Computed values

Crystal & Symmetry & Case & Functional & Result \\
\hline
K7O2BrCl2 & I4/mmm, no. 139 & - & r2SCAN+rVV10 & minimum potassium–oxygen bond distance d_min 2.49 Å; minimum potassium–chlorine bond distance d_min 3.12 Å; minimum potassium–bromine bond distance d_min 3.60 Å \\
LaSc2Ir9 & R-3m, no. 166 & - & r²SCAN & reflectivity for light of wavelength 450 nm 63 %; reflectivity for light of wavelength 550 nm 66 %; reflectivity for light of wavelength 633 nm 66 %; reflectivity for light of wavelength 650 nm 66 % \\
CuAu6Zn5 & Cmmm, no. 65 & - & r²SCAN & reflectivity for light of wavelength 450 nm 58 %; reflectivity for light of wavelength 550 nm 62 %; reflectivity for light of wavelength 633 nm 85 %; reflectivity for light of wavelength 650 nm 87 % \\
CaCu5In2 & Immm & - & r²SCAN & formation enthalpy -0.06 eV/atom \\
Lu2CBr2 & P-3m1, no. 164 & - & r2SCAN+rVV10 shifted to the HSE06 gap & calculated absorption onset relative to the band gap 0.24 eV; E_onset (direct absorption, α = 10/μm) 1.85 eV; direct contribution to the absorption coefficient at 589 nm 19 per μm; theoretical maximum power conversion efficiency of a 0.5 μm thick solar cell from direct absorption 22.4 % \\
Li3Mg2PuO6 & C2/m, no. 12 & - & r2SCAN+U & minimum lithium–oxygen bond distance d_min 2.08 Å; minimum magnesium–oxygen bond distance d_min 2.10 Å; minimum plutonium–oxygen bond distance d_min 2.10 Å \\
ScAm2NbO7 & Imma, no. 74 & - & r²SCAN & effective electron mass in the b direction 7.6 m₀; electron m* (∥ a) 15 m₀; me* along c 42 m₀ \\
Cu2InS3 & Cc, no. 9 & - & r²SCAN & elastic stiffness C46 -10.2 GPa \\
MnO(SO4) & C2/c, no. 15 & - & r2SCAN+U & bulk modulus 92 GPa \\
YPdSn & P-62m & - & r²SCAN & formation enthalpy -0.98 eV/atom \\
TaRu3Ga2 & P4/mmm & 99Ru Mössbauer spectrum & r²SCAN & ⟨δ⟩ relative to Ru metal -0.40 mm/s \\
Sc3Ni2In3 & P-62m, no. 189 & - & r²SCAN & color coordinate L* 77; a* value -3; b* value 2; C* 3 \\